r2SCAN meta-GGA run on low-density a-InGaZnO4 model with ρ = 5.24 g·cm⁻³, Ga atom (bonded to 4 O; 4.00 Å from the defect) at an O vacancy (charge 0; the missing O was bonded to 2 Ga and 2 Zn; nearest metals Ga at 1.5 Å, Ga at 1.6 Å, Zn at 2.5 Å, Zn at 3.3 Å and Zn at 3.6 Å) (remark: not checked against measurements; a learned potential made the glass; with the core hole its sign may differ) finished: Ga 1s XPS binding energy shift (initial-state approximation) referenced to the mean of all Ga sites in the defect-free film = 0.00 eV, initial-state Ga 1s core-level binding energy shift relative to the same atom in the defect-free structure = -0.07 eV
r²SCAN+rVV10 run on EtOH adsorbed on bare α-quartz SiO2(0001), closed by siloxane bridges, molecular adsorbate, areal density 0.70 nm⁻² finished: deformation energy of the surface = 0.01 eV, E_def(adsorbate) = 0.00 eV, interaction energy of the strained adsorbate and surface in the distortion/interaction analysis = -0.32 eV, dispersion component of the adsorption energy from the nonlocal correlation functional = -0.16 eV